| formula | system | theory | remark | result |
|---|---|---|---|---|
| SiMe3(OH) adsorbed on bare C54-TiSi2(001) | non-dissociative adsorption, θ = 0.64 nm⁻² | rev-vdW-DF2 | not checked against measurements; the thin slab distorts; the surface is metastable, as it has a lower form | binding energy to the surface (negative if bound) -1.25 eV |
| I2 on Si-terminated CoSi2(111) | - | RPBE//rev-vdW-DF2 | the same calculation in rev-vdW-DF2 missed its lab check; some starts fell apart, so it may be short-lived | ΔE_ads (negative for stable adsorption) -0.55 eV; formation energy relative to HI(g) and H2(g) -0.47 eV |
| AsH3 adsorbed on amorphous Al2O3 with 7.2 OH per nm² | coverage 0.90 per nm², intact | HSE06-D3//r2SCAN+rVV10 | not checked against measurements; one small patch, and a learned potential made the glass; the surface is metastable, as it has a lower form | binding energy to the surface (negative if bound) -0.48 eV |
| SiHCl3 adsorbed on the Si-terminated HfSi(210) surface (b < c < a) | - | optB88-vdW//rev-vdW-DF2 | the same calculation in rev-vdW-DF2 missed its lab check; some starts fell apart, so it may be short-lived | ΔE_ads (negative for stable adsorption) -1.68 eV; formation energy E_f with respect to gaseous HCl, SiH4 and H2 -4.18 eV |
| atomic Cl adsorbed on α-cristobalite SiO2(101) with 4.9 NH2 per nm² | surface concentration 0.61E14 cm-2 | r2SCAN+rVV10 | not checked against measurements; the surface is metastable, as it has a lower form | binding energy to the surface (negative if bound) -0.95 eV; adsorption energy per half Cl2 molecule consumed, free Cl2 as reference 0.36 eV |
| Ti(OMe)4 adsorbed on a free monolayer of MoS2 | non-dissociative adsorption, θ = 0.72 nm⁻² | HSE06-D3//r2SCAN+rVV10 | not checked against measurements; counts from the monomer, though the vapour can be largely dimers | binding energy to the surface (negative if bound) -0.91 eV |
| atomic O adsorbed on TiN(111), with a full layer of NH in the places of the next N | coverage 1.08 per nm² | RPA@PBEsol//r2SCAN+rVV10 | not checked against measurements; an idealized termination; a bond of the surface opens | binding energy to the surface (negative if bound) -4.37 eV |
| XeF2 adsorbed on Cl-terminated Si(100)-(2×1) with one Cl per dimer atom | non-dissociative adsorption, θ = 0.85 nm⁻² | r2SCAN+rVV10 | not checked against measurements; at best metastable, as a reacted form is lower in r2SCAN+rVV10 | binding energy to the surface (negative if bound) -0.29 eV |
| HF on NH2/OH/NH-terminated amorphous Si2N2O (1.7/3.4/3.4 groups per nm²) | non-dissociative adsorption, θ = 0.85 nm⁻² | ωB97M-V//r2SCAN+rVV10 | not checked against measurements; one small patch, and a learned potential made the glass; the surface is metastable, as it has a lower form | binding energy to the surface (negative if bound) -0.75 eV |
| N adatom on clean Mo(110) | surface concentration 0.89E14 cm-2 | rev-vdW-DF2 | the same calculation in r2SCAN+rVV10 missed its lab check | binding energy to the surface (negative if bound) -6.96 eV; adsorption energy per half N2 molecule consumed, free N2 as reference -1.80 eV |
| H2O adsorbed on amorphous HfO2 with 6.7 OH per nm² | coverage 0.84 per nm², intact | ωB97M-V//r2SCAN+rVV10 | not checked against measurements; one small patch, and a learned potential made the glass | binding energy to the surface (negative if bound) -0.90 eV |
| acetic acid on clean Ir(111) | non-dissociative adsorption, θ = 0.98 nm⁻² | r2SCAN+rVV10 | this method missed its lab check | binding energy to the surface (negative if bound) -1.00 eV |